First-principles data

Al2PAs in R3m was studied in AM05, where its calculated smallest direct gap equals 2.156 eV.